Relaxed structures from a DFT study of the etch step (*O)2SiF2 + CF3(g) → (*O)SiF2• + *OCF3 (CF3• breaking the Si-O back bond, from the O side; once the site has reacted with 1 HF) on amorphous SiO2 with 4.1 F per nm²

They can include metastable forms and reference structures, such as a clean host or a free molecule. Learned potentials proposed many of the starting structures, and made any amorphous part.

A slab (CF10H7O54Si29, net moment 1 μB), relaxed in r2SCAN+rVV10 with the first 34 atoms held:
101
Lattice="12.0481 0 0 -0.1842 12.0409 0 0 0 25" pbc="T T F"
H 6.495 8.504 6
H 1.397 2.37 6.221
H 5.891 4.253 6.189
H 11.44 11.547 6.235
O 0.269 11.591 6.618
O 0.771 2.226 6.933
O 8.161 3.645 7.092
H 10.633 4.226 7.212
Si 6.606 3.958 7.436
Si 6.571 8.685 7.449
Si 0.771 0.764 7.654
O 7.192 10.182 7.744
H 2.94 4.14 7.884
Si 9.444 3.98 8.027
O 5.941 2.668 8.148
O 7.549 7.546 8.092
O 5.076 8.57 8.086
O 2.237 0.405 8.21
O 6.488 5.182 8.481
O 9.145 0.083 8.704
O 11.695 0.874 8.784
O 9.067 5.368 8.81
O 3.884 10.753 8.875
O 9.703 2.679 8.951
Si 7.654 6.183 8.968
Si 7.948 10.878 9.001
Si 3.326 0.06 9.347
Si 10.2 1.178 9.301
Si 4.285 9.267 9.312
O 8.806 9.659 9.647
O 2.968 8.441 9.835
O 6.863 11.426 10.101
O 5.329 9.28 10.562
O 2.308 11.819 10.685
Si 2.955 4.269 9.353
O 2.982 5.866 9.499
Si 5.346 2.513 9.639
O 4.483 1.147 9.66
O 4.328 3.703 10.005
O 1.725 3.577 10.179
O 7.33 6.474 10.521
O 6.615 2.636 10.636
Si 2.865 7.023 10.591
O 10.259 1.05 10.905
Si 9.24 9.514 11.21
O 1.45 6.795 11.347
O 10.776 9.919 11.42
O 4.163 7.041 11.576
Si 1.283 3.252 11.72
Si 7.135 11.541 11.707
O 11.718 3.084 11.769
O 9.003 8.021 11.76
O 9.039 3.153 11.885
Si 4.991 8.407 11.925
Si 10.38 2.211 12.04
Si 7.539 2.534 11.956
Si 7.682 7.111 11.956
Si 2.039 0.275 12.145
O 8.302 10.505 12.079
O 7.787 0.959 12.185
O 2.027 1.897 12.233
O 0.348 11.79 12.307
O 6.431 7.986 12.524
O 1.701 4.528 12.654
Si 11.608 10.442 12.698
O 5.884 11.269 12.713
Si 1.223 6.075 12.787
O 4.029 9.246 12.908
O 8.012 5.961 13.028
O 0.57 9.241 13.086
O 6.721 3.162 13.2
O 11.739 6.112 13.347
O 2.779 11.597 13.266
O 10.427 1.514 13.482
O 2.016 7.062 13.823
O 10.644 10.909 13.914
Si 3.411 10.283 13.986
F 4.309 2.857 14.078
Si 1.265 8.434 14.317
Si 5.887 11.557 14.32
Si 5.823 2.63 14.419
Si 10.716 0.359 14.577
Si 8.479 5.781 14.552
O 6.083 1.071 14.694
F 8.928 4.288 14.748
Si 11.314 6.555 14.865
O 9.719 6.746 14.919
O 2.352 9.469 14.915
O 4.606 10.817 14.936
F 7.189 10.921 14.956
F 0.067 0.711 15.218
O 0.058 7.916 15.28
F 7.291 6.108 15.513
O 9.612 0.377 15.737
F 6.161 3.439 15.711
H 8.697 11.795 15.691
F 11.724 5.41 15.86
C 8.836 2.848 17.315
F 10.104 2.683 17.636
F 8.433 4.075 17.606
F 8.068 1.949 17.903

A slab (CF10H7O54Si29, net moment 1 μB), relaxed in r2SCAN+rVV10 with the first 34 atoms held:
101
Lattice="12.0481 0 0 -0.1842 12.0409 0 0 0 25" pbc="T T F"
H 6.495 8.504 6
H 1.397 2.37 6.221
H 5.891 4.253 6.189
H 11.44 11.547 6.235
O 0.269 11.591 6.618
O 0.771 2.226 6.933
O 8.161 3.645 7.092
H 10.633 4.226 7.212
Si 6.606 3.958 7.436
Si 6.571 8.685 7.449
Si 0.771 0.764 7.654
O 7.192 10.182 7.744
H 2.94 4.14 7.884
Si 9.444 3.98 8.027
O 5.941 2.668 8.148
O 7.549 7.546 8.092
O 5.076 8.57 8.086
O 2.237 0.405 8.21
O 6.488 5.182 8.481
O 9.145 0.083 8.704
O 11.695 0.874 8.784
O 9.067 5.368 8.81
O 3.884 10.753 8.875
O 9.703 2.679 8.951
Si 7.654 6.183 8.968
Si 7.948 10.878 9.001
Si 3.326 0.06 9.347
Si 10.2 1.178 9.301
Si 4.285 9.267 9.312
O 8.806 9.659 9.647
O 2.968 8.441 9.835
O 6.863 11.426 10.101
O 5.329 9.28 10.562
O 2.308 11.819 10.685
Si 2.96 4.268 9.352
O 2.987 5.866 9.498
Si 5.348 2.51 9.638
O 4.482 1.146 9.66
O 4.332 3.703 10.006
O 1.729 3.578 10.177
O 7.333 6.467 10.525
O 6.623 2.626 10.625
Si 2.865 7.023 10.589
O 10.259 1.05 10.905
Si 9.229 9.514 11.214
O 1.448 6.795 11.342
O 10.763 9.922 11.43
O 4.161 7.041 11.578
Si 1.284 3.253 11.717
Si 7.128 11.547 11.707
O 11.719 3.089 11.76
O 8.999 8.019 11.762
Si 7.546 2.536 11.947
O 9.044 3.158 11.881
Si 4.991 8.406 11.925
Si 10.383 2.214 12.036
Si 7.681 7.104 11.96
Si 2.035 0.273 12.144
O 8.282 10.497 12.083
O 7.795 0.962 12.188
O 2.018 1.895 12.23
O 0.344 11.788 12.301
O 6.429 7.981 12.524
O 1.699 4.53 12.652
Si 11.602 10.445 12.703
O 5.864 11.302 12.703
Si 1.22 6.076 12.782
O 4.033 9.248 12.909
O 8.012 5.96 13.042
O 0.564 9.244 13.09
O 6.723 3.181 13.177
O 11.735 6.116 13.341
O 2.774 11.596 13.267
O 10.431 1.524 13.481
O 2.013 7.064 13.818
F 4.253 2.866 13.878
O 10.644 10.921 13.922
Si 3.412 10.285 13.987
Si 5.741 2.671 14.337
Si 1.263 8.435 14.317
Si 5.863 11.604 14.309
Si 10.741 0.376 14.578
Si 8.447 5.812 14.579
O 5.995 1.123 14.674
F 8.814 4.311 14.857
Si 11.315 6.552 14.862
O 9.72 6.738 14.928
O 2.354 9.467 14.914
O 4.608 10.825 14.933
F 7.191 11.02 14.933
F 0.112 0.723 15.177
O 0.057 7.913 15.28
F 7.263 6.23 15.512
F 5.968 3.536 15.618
O 9.671 0.413 15.768
F 11.736 5.404 15.849
H 8.754 11.833 15.756
F 7.379 0.269 17.589
C 7.381 1.598 17.586
F 6.265 2.064 18.111
F 8.439 2.076 18.201

A slab (CF10H7O54Si29, net moment 1 μB), relaxed in r2SCAN+rVV10 with the first 34 atoms held:
101
Lattice="12.0481 0 0 -0.1842 12.0409 0 0 0 25" pbc="T T F"
H 6.495 8.504 6
H 1.397 2.37 6.221
H 5.891 4.253 6.189
H 11.44 11.547 6.235
O 0.269 11.591 6.618
O 0.771 2.226 6.933
O 8.161 3.645 7.092
H 10.633 4.226 7.212
Si 6.606 3.958 7.436
Si 6.571 8.685 7.449
Si 0.771 0.764 7.654
O 7.192 10.182 7.744
H 2.94 4.14 7.884
Si 9.444 3.98 8.027
O 5.941 2.668 8.148
O 7.549 7.546 8.092
O 5.076 8.57 8.086
O 2.237 0.405 8.21
O 6.488 5.182 8.481
O 9.145 0.083 8.704
O 11.695 0.874 8.784
O 9.067 5.368 8.81
O 3.884 10.753 8.875
O 9.703 2.679 8.951
Si 7.654 6.183 8.968
Si 7.948 10.878 9.001
Si 3.326 0.06 9.347
Si 10.2 1.178 9.301
Si 4.285 9.267 9.312
O 8.806 9.659 9.647
O 2.968 8.441 9.835
O 6.863 11.426 10.101
O 5.329 9.28 10.562
O 2.308 11.819 10.685
Si 2.958 4.267 9.353
O 2.983 5.865 9.498
Si 5.347 2.511 9.638
O 4.482 1.147 9.66
O 4.331 3.703 10.006
O 1.728 3.575 10.18
O 7.334 6.469 10.524
O 6.622 2.63 10.627
Si 2.865 7.022 10.589
O 10.256 1.046 10.905
Si 9.234 9.517 11.213
O 1.45 6.795 11.346
O 10.768 9.921 11.427
O 4.163 7.039 11.575
Si 1.286 3.249 11.722
Si 7.13 11.548 11.706
O 11.721 3.079 11.768
O 9 8.023 11.763
Si 7.544 2.541 11.949
O 9.046 3.154 11.88
Si 4.991 8.405 11.925
Si 10.382 2.207 12.039
Si 7.683 7.107 11.959
Si 2.038 0.272 12.145
O 8.292 10.506 12.081
O 7.78 0.966 12.195
O 2.026 1.894 12.235
O 0.346 11.789 12.304
O 6.43 7.982 12.525
O 1.698 4.528 12.655
Si 11.605 10.444 12.703
O 5.868 11.283 12.699
Si 1.221 6.075 12.784
O 4.029 9.241 12.911
O 8.016 5.962 13.038
O 0.568 9.243 13.09
O 6.729 3.199 13.178
O 11.736 6.115 13.343
O 2.78 11.591 13.262
O 10.42 1.513 13.482
O 2.014 7.062 13.821
F 4.254 2.982 13.87
O 10.646 10.916 13.922
Si 3.411 10.28 13.987
Si 5.73 2.706 14.331
Si 1.264 8.434 14.318
Si 5.844 11.619 14.295
Si 10.74 0.37 14.583
O 5.929 1.141 14.621
Si 8.456 5.804 14.572
F 8.842 4.306 14.835
Si 11.315 6.552 14.863
O 9.721 6.74 14.928
O 2.353 9.467 14.918
O 4.61 10.819 14.932
F 7.18 11.089 14.956
F 0.112 0.722 15.177
O 0.057 7.914 15.281
F 7.269 6.202 15.51
F 5.999 3.524 15.634
H 8.714 11.901 15.728
O 9.689 0.401 15.788
F 11.737 5.406 15.852
F 2.77 0.957 16.033
C 3.645 1.768 16.594
F 3.059 2.816 17.132
F 4.399 1.13 17.47

A slab (CF10H7O54Si29, net moment 1 μB), relaxed in r2SCAN+rVV10 with the first 34 atoms held:
101
Lattice="12.0481 0 0 -0.1842 12.0409 0 0 0 25" pbc="T T F"
H 6.495 8.504 6
H 1.397 2.37 6.221
H 5.891 4.253 6.189
H 11.44 11.547 6.235
O 0.269 11.591 6.618
O 0.771 2.226 6.933
O 8.161 3.645 7.092
H 10.633 4.226 7.212
Si 6.606 3.958 7.436
Si 6.571 8.685 7.449
Si 0.771 0.764 7.654
O 7.192 10.182 7.744
H 2.94 4.14 7.884
Si 9.444 3.98 8.027
O 5.941 2.668 8.148
O 7.549 7.546 8.092
O 5.076 8.57 8.086
O 2.237 0.405 8.21
O 6.488 5.182 8.481
O 9.145 0.083 8.704
O 11.695 0.874 8.784
O 9.067 5.368 8.81
O 3.884 10.753 8.875
O 9.703 2.679 8.951
Si 7.654 6.183 8.968
Si 7.948 10.878 9.001
Si 3.326 0.06 9.347
Si 10.2 1.178 9.301
Si 4.285 9.267 9.312
O 8.806 9.659 9.647
O 2.968 8.441 9.835
O 6.863 11.426 10.101
O 5.329 9.28 10.562
O 2.308 11.819 10.685
Si 2.96 4.268 9.352
O 2.994 5.866 9.491
Si 5.348 2.51 9.639
O 4.483 1.146 9.66
O 4.331 3.701 10.007
O 1.728 3.578 10.177
O 7.334 6.47 10.524
O 6.622 2.63 10.628
Si 2.865 7.02 10.584
O 10.256 1.049 10.905
Si 9.231 9.518 11.213
O 1.442 6.786 11.325
O 10.764 9.93 11.425
O 4.159 7.038 11.576
Si 1.288 3.251 11.718
Si 7.127 11.548 11.707
O 11.723 3.081 11.766
O 8.999 8.025 11.764
O 9.043 3.155 11.883
Si 4.988 8.404 11.925
Si 10.383 2.211 12.039
Si 7.542 2.54 11.951
Si 7.681 7.109 11.959
Si 2.039 0.275 12.145
O 8.287 10.504 12.083
O 7.781 0.965 12.197
O 2.033 1.898 12.232
O 0.346 11.796 12.302
O 6.427 7.979 12.525
O 1.704 4.53 12.65
Si 11.602 10.452 12.699
O 5.864 11.287 12.701
Si 1.22 6.076 12.77
O 4.024 9.247 12.902
O 8.017 5.962 13.037
O 0.562 9.248 13.082
O 6.721 3.195 13.179
O 11.738 6.109 13.336
O 2.779 11.597 13.267
O 10.424 1.52 13.484
O 2.013 7.075 13.791
O 10.647 10.924 13.921
F 4.273 3.038 14.001
Si 3.41 10.28 13.985
Si 1.263 8.438 14.306
Si 5.841 11.618 14.298
Si 5.763 2.709 14.37
Si 10.748 0.377 14.584
O 5.92 1.138 14.631
Si 8.476 5.793 14.563
F 8.872 4.294 14.807
Si 11.327 6.546 14.859
O 9.733 6.734 14.925
O 2.346 9.472 14.911
O 4.608 10.814 14.932
F 7.18 11.088 14.955
F 0.123 0.726 15.172
O 0.065 7.91 15.274
F 7.294 6.174 15.516
F 4.506 7.279 15.471
F 6.111 3.488 15.679
H 8.727 11.901 15.732
O 9.698 0.408 15.79
F 11.752 5.4 15.847
C 4.421 6.075 16.019
F 3.164 5.672 16.092
F 4.993 6.05 17.201

A slab (CF10H7O54Si29, net moment 1 μB), relaxed in r2SCAN+rVV10 with the first 34 atoms held:
101
Lattice="12.0481 0 0 -0.1842 12.0409 0 0 0 25" pbc="T T F"
H 6.495 8.504 6
H 1.397 2.37 6.221
H 5.891 4.253 6.189
H 11.44 11.547 6.235
O 0.269 11.591 6.618
O 0.771 2.226 6.933
O 8.161 3.645 7.092
H 10.633 4.226 7.212
Si 6.606 3.958 7.436
Si 6.571 8.685 7.449
Si 0.771 0.764 7.654
O 7.192 10.182 7.744
H 2.94 4.14 7.884
Si 9.444 3.98 8.027
O 5.941 2.668 8.148
O 7.549 7.546 8.092
O 5.076 8.57 8.086
O 2.237 0.405 8.21
O 6.488 5.182 8.481
O 9.145 0.083 8.704
O 11.695 0.874 8.784
O 9.067 5.368 8.81
O 3.884 10.753 8.875
O 9.703 2.679 8.951
Si 7.654 6.183 8.968
Si 7.948 10.878 9.001
Si 3.326 0.06 9.347
Si 10.2 1.178 9.301
Si 4.285 9.267 9.312
O 8.806 9.659 9.647
O 2.968 8.441 9.835
O 6.863 11.426 10.101
O 5.329 9.28 10.562
O 2.308 11.819 10.685
Si 2.956 4.263 9.353
O 2.989 5.861 9.495
Si 5.351 2.504 9.634
O 4.486 1.141 9.659
O 4.327 3.691 10.007
O 1.724 3.572 10.179
O 7.354 6.468 10.535
O 6.638 2.631 10.598
Si 2.869 7.018 10.586
O 10.249 1.044 10.905
Si 9.269 9.535 11.202
O 1.456 6.782 11.343
O 10.816 9.903 11.395
O 4.172 7.033 11.567
Si 1.284 3.238 11.721
Si 7.157 11.561 11.708
O 11.72 3.068 11.775
O 9.001 8.054 11.772
O 9.044 3.145 11.914
Si 4.986 8.409 11.919
Si 10.378 2.196 12.048
Si 7.523 2.568 11.955
Si 7.686 7.137 11.963
O 8.377 10.577 12.057
Si 2.058 0.265 12.157
O 7.728 0.993 12.207
O 2.034 1.888 12.233
O 0.373 11.768 12.334
O 6.429 8.011 12.515
O 1.711 4.515 12.654
Si 11.631 10.412 12.693
O 5.955 11.191 12.746
Si 1.231 6.064 12.783
O 4.003 9.239 12.885
O 6.686 3.313 13.108
O 7.994 6.032 13.096
O 0.581 9.203 13.084
O 11.748 6.105 13.343
O 2.81 11.597 13.277
Si 5.237 3.977 13.409
O 10.44 1.486 13.481
O 2.039 7.04 13.817
O 10.645 10.86 13.9
F 4.281 2.854 13.992
Si 3.416 10.268 13.988
Si 1.284 8.409 14.32
Si 6.002 11.31 14.364
F 5.431 5.069 14.539
Si 10.671 0.305 14.562
Si 8.318 6.105 14.674
O 6.365 0.827 14.809
Si 11.321 6.542 14.862
O 9.745 6.802 14.927
O 2.353 9.46 14.915
F 7.225 10.492 14.931
O 4.636 10.718 14.948
F 8.332 4.65 15.246
F -0.008 0.645 15.272
O 0.094 7.882 15.294
F 7.256 6.972 15.428
O 9.473 0.323 15.624
F 11.699 5.374 15.841
H 8.787 11.561 15.782
C 6.134 1.351 16.032
F 6.545 2.612 16.05
F 4.836 1.325 16.347
F 6.793 0.671 16.986

A slab (CF10H7O54Si29, net moment 1 μB), relaxed in r2SCAN+rVV10 with the first 34 atoms held:
101
Lattice="12.0481 0 0 -0.1842 12.0409 0 0 0 25" pbc="T T F"
H 6.495 8.504 6
H 1.397 2.37 6.221
H 5.891 4.253 6.189
H 11.44 11.547 6.236
O 0.269 11.59 6.618
O 0.771 2.226 6.933
O 8.161 3.645 7.092
H 10.634 4.226 7.212
Si 6.606 3.958 7.436
Si 6.571 8.685 7.449
Si 0.771 0.764 7.654
O 7.192 10.182 7.744
H 2.94 4.14 7.884
Si 9.444 3.98 8.027
O 5.941 2.668 8.148
O 7.549 7.546 8.092
O 5.076 8.57 8.086
O 2.237 0.405 8.21
O 6.488 5.182 8.481
O 9.145 0.083 8.704
O 11.695 0.874 8.784
O 9.067 5.368 8.81
O 3.884 10.753 8.875
O 9.703 2.679 8.951
Si 7.654 6.183 8.968
Si 7.948 10.878 9
Si 3.326 0.06 9.346
Si 10.2 1.178 9.301
Si 4.285 9.267 9.312
O 8.806 9.659 9.647
O 2.968 8.441 9.835
O 6.863 11.426 10.101
O 5.329 9.28 10.562
O 2.308 11.819 10.685
Si 2.938 4.271 9.35
O 2.966 5.868 9.496
Si 5.334 2.519 9.634
O 4.486 1.145 9.66
O 4.31 3.702 9.99
O 1.71 3.577 10.182
O 7.349 6.48 10.524
O 6.606 2.689 10.625
Si 2.866 7.023 10.592
O 10.259 1.045 10.905
Si 9.268 9.53 11.2
O 1.458 6.789 11.361
O 10.821 9.889 11.378
O 4.167 7.042 11.569
Si 1.284 3.246 11.727
Si 7.152 11.55 11.711
O 11.719 3.073 11.794
O 9.001 8.052 11.776
Si 7.545 2.559 11.924
O 9.052 3.149 11.888
Si 4.995 8.406 11.924
Si 10.383 2.196 12.046
Si 7.693 7.121 11.961
O 8.387 10.58 12.054
Si 2.054 0.269 12.152
O 7.738 0.993 12.168
O 2.021 1.891 12.24
O 0.362 11.777 12.315
O 6.432 7.981 12.526
O 1.71 4.517 12.664
F 5.051 4.569 12.717
Si 11.649 10.402 12.662
Si 1.239 6.067 12.799
O 5.968 11.2 12.766
F 4.779 2.423 12.889
O 4.029 9.246 12.902
O 8.044 5.97 13.027
O 0.621 9.212 13.044
O 6.805 3.304 13.192
O 2.797 11.601 13.271
C 5.489 3.479 13.36
O 11.753 6.107 13.359
O 10.409 1.473 13.479
O 2.034 7.046 13.841
O 10.669 10.834 13.883
Si 3.434 10.29 13.989
Si 1.292 8.432 14.307
Si 6.053 11.293 14.398
Si 10.694 0.282 14.525
Si 8.56 5.697 14.517
F 5.207 3.618 14.647
F 9.137 4.237 14.615
O 6.542 0.732 14.939
Si 11.335 6.566 14.873
O 9.734 6.723 14.939
O 2.361 9.477 14.91
F 7.188 10.316 14.896
O 4.632 10.778 14.95
F 0.011 0.621 15.242
O 0.062 7.944 15.261
F 7.372 5.826 15.526
O 9.471 0.275 15.577
F 11.779 5.446 15.884
H 9.1 11.509 16.066
Si 7.082 1.449 16.306
F 5.861 2.227 16.952
F 7.412 0.284 17.344

A slab (CF10H7O54Si29, net moment 1 μB), relaxed in r2SCAN+rVV10 with the first 34 atoms held:
101
Lattice="12.0481 0 0 -0.1842 12.0409 0 0 0 25" pbc="T T F"
H 6.495 8.504 6
H 1.397 2.37 6.221
H 5.891 4.253 6.189
H 11.44 11.547 6.235
O 0.269 11.591 6.618
O 0.771 2.226 6.933
O 8.161 3.645 7.092
H 10.633 4.226 7.212
Si 6.606 3.958 7.436
Si 6.571 8.685 7.449
Si 0.771 0.764 7.654
O 7.192 10.182 7.744
H 2.94 4.14 7.884
Si 9.444 3.98 8.027
O 5.941 2.668 8.148
O 7.549 7.546 8.092
O 5.076 8.57 8.086
O 2.237 0.405 8.21
O 6.488 5.182 8.481
O 9.145 0.083 8.704
O 11.695 0.874 8.784
O 9.067 5.368 8.81
O 3.884 10.753 8.875
O 9.703 2.679 8.951
Si 7.654 6.183 8.968
Si 7.948 10.878 9.001
Si 3.326 0.06 9.347
Si 10.2 1.178 9.301
Si 4.285 9.267 9.312
O 8.806 9.659 9.647
O 2.968 8.441 9.835
O 6.863 11.426 10.101
O 5.329 9.28 10.562
O 2.308 11.819 10.685
Si 2.952 4.263 9.352
O 2.968 5.861 9.491
Si 5.348 2.516 9.641
O 4.482 1.149 9.663
O 4.325 3.705 10.005
O 1.728 3.56 10.184
O 7.333 6.507 10.515
O 6.616 2.662 10.635
Si 2.871 7.019 10.584
O 10.248 1.03 10.904
Si 9.271 9.527 11.199
O 1.46 6.785 11.347
O 10.821 9.908 11.367
O 4.18 7.03 11.552
Si 1.293 3.227 11.725
Si 7.158 11.551 11.709
O 11.732 3.035 11.784
O 9.025 8.042 11.775
O 9.057 3.141 11.898
Si 4.999 8.396 11.918
Si 10.382 2.179 12.046
Si 7.534 2.562 11.962
Si 7.7 7.115 11.976
O 8.383 10.572 12.056
Si 2.064 0.261 12.158
O 7.728 0.987 12.197
O 2.058 1.887 12.252
O 0.37 11.78 12.323
O 6.452 8.03 12.523
O 1.69 4.51 12.659
Si 11.644 10.408 12.659
Si 1.21 6.057 12.776
O 5.961 11.189 12.758
O 4.008 9.22 12.89
O 0.605 9.206 13.037
O 6.759 3.275 13.172
O 11.709 6.104 13.301
O 2.803 11.579 13.279
O 10.414 1.469 13.486
F 5.545 5.525 13.524
O 1.997 7.023 13.835
O 10.664 10.831 13.881
Si 3.411 10.247 13.987
Si 6.345 4.379 14.244
Si 1.252 8.407 14.299
Si 6.037 11.212 14.378
Si 10.687 0.275 14.54
Si 11.266 6.536 14.812
O 6.508 0.69 14.918
O 9.671 6.71 14.886
O 2.332 9.444 14.908
F 7.209 10.289 14.875
O 4.629 10.702 14.95
O 7.63 4.996 14.984
F 0.017 0.62 15.234
O 0.009 7.903 15.229
F 5.355 3.756 15.282
O 9.486 0.266 15.602
F 7.332 7.489 15.613
Si 8.326 6.277 15.653
F 11.68 5.391 15.808
H 8.992 11.467 15.948
C 6.51 1.061 16.213
F 7.276 2.135 16.372
F 5.28 1.347 16.643
F 6.988 0.082 17.011
F 8.659 5.956 17.148

A slab (CF10H7O54Si29, net moment 1 μB), relaxed in r2SCAN+rVV10 with the first 34 atoms held:
101
Lattice="12.0481 0 0 -0.1842 12.0409 0 0 0 25" pbc="T T F"
H 6.495 8.504 6
H 1.397 2.37 6.221
H 5.891 4.253 6.189
H 11.44 11.547 6.235
O 0.269 11.591 6.618
O 0.771 2.226 6.933
O 8.161 3.645 7.092
H 10.633 4.226 7.212
Si 6.606 3.958 7.436
Si 6.571 8.685 7.449
Si 0.771 0.764 7.654
O 7.192 10.182 7.744
H 2.94 4.14 7.884
Si 9.444 3.98 8.027
O 5.941 2.668 8.148
O 7.549 7.546 8.092
O 5.076 8.57 8.086
O 2.237 0.405 8.21
O 6.488 5.182 8.481
O 9.145 0.083 8.704
O 11.695 0.874 8.784
O 9.067 5.368 8.81
O 3.884 10.753 8.875
O 9.703 2.679 8.951
Si 7.654 6.183 8.968
Si 7.948 10.878 9.001
Si 3.326 0.06 9.347
Si 10.2 1.178 9.301
Si 4.285 9.267 9.312
O 8.806 9.659 9.647
O 2.968 8.441 9.835
O 6.863 11.426 10.101
O 5.329 9.28 10.562
O 2.308 11.819 10.685
Si 2.957 4.258 9.355
O 2.978 5.856 9.502
Si 5.352 2.503 9.634
O 4.484 1.143 9.657
O 4.336 3.698 10.006
O 1.734 3.553 10.179
O 7.354 6.459 10.537
O 6.639 2.621 10.601
Si 2.854 7.021 10.585
O 10.244 1.023 10.903
Si 9.249 9.534 11.209
O 1.436 6.796 11.335
O 10.795 9.895 11.412
O 4.156 7.034 11.569
Si 1.283 3.229 11.719
Si 7.144 11.571 11.709
O 11.722 3.044 11.764
O 8.989 8.051 11.772
Si 7.543 2.574 11.948
O 9.067 3.135 11.892
Si 4.977 8.407 11.917
Si 10.386 2.172 12.047
Si 7.678 7.132 11.965
O 8.342 10.564 12.067
Si 2.047 0.259 12.155
O 7.731 0.998 12.226
O 2.016 1.877 12.242
O 0.362 11.755 12.299
O 6.418 8.004 12.514
O 1.67 4.525 12.638
Si 11.628 10.407 12.695
O 5.908 11.239 12.722
Si 1.202 6.072 12.772
O 3.996 9.238 12.882
O 6.743 3.373 13.093
Si 5.403 4.293 13.126
O 7.993 6.044 13.115
O 0.585 9.203 13.086
F 4.17 3.307 13.274
O 11.721 6.127 13.335
O 2.789 11.586 13.281
O 10.423 1.467 13.488
O 2.024 7.033 13.809
O 10.675 10.876 13.918
Si 3.408 10.26 13.988
Si 1.281 8.403 14.321
Si 5.894 11.503 14.322
F 5.438 5.2 14.424
Si 10.822 0.333 14.577
O 5.967 1.064 14.621
Si 8.292 6.159 14.699
Si 11.312 6.546 14.864
O 2.358 9.444 14.921
O 4.634 10.733 14.934
O 9.739 6.807 14.954
F 7.229 10.992 14.992
F 0.233 0.684 15.07
F 8.231 4.726 15.321
O 0.092 7.88 15.299
F 7.253 7.093 15.401
C 6.163 1.664 15.812
F 11.699 5.366 15.826
H 8.835 11.977 15.838
O 9.878 0.363 15.865
F 5.489 2.807 15.856
F 7.457 1.926 16.011
F 5.747 0.888 16.829
